Computed values

crystal & symmetry & theory & calculated minimum direct energy gap [eV] & observed \\
\hline
tetragonal AuBr₃Cs perovskite & I4/mmm & B3LYP & 2.03 & band gap = 1.6 eV \\